Calculated properties

At the ωB97X-D3(BJ) level, gaseous As(SiH3)2 (name: bis(silyl)arsenic) shows a As-Si distance (center to ligand) of 2.336 Å and a Si-As-Si angle of 89 degrees. According to PBE0-D3(BJ), gaseous As(SiMe3)Cl2 has a As-Si distance (centre to ligand) of 2.411 Å, a As-Cl distance (centre to ligand) of 2.196 Å, an intrinsic atomic orbital charge on the central As of 0.41 e and a Bader charge on the central As of 0.42 e.